Simulation summary

Task: estimate the r2SCAN meta-GGA result for the (100) surface of TiPtSiGe (Pmn2₁) (5.4 Å film) (remark: doubtful: it includes the strain energy of another functional's geometry).
Answer: surface formation energy 1.64 J m⁻²

Q: What does DFT (PBEsol) give for the (111) surface of Mn3Ge (Pm-3m) (4.1 Å film)?
A: The surface formation energy is 1.95 J m⁻².

Q: What does MACE-MPA-0 (machine-learned potential) give for the (100) surface of TiMoC (I-4m2) (8.5 Å film)?
A: The surface formation energy is 2.23 J m⁻².

Task: estimate the DFT (PBEsol) result for the (010) surface of ordered WGe₀.₅Si₁.₅ (Amm2) (6.9 Å film).
Answer: surface formation energy 2.35 J m⁻²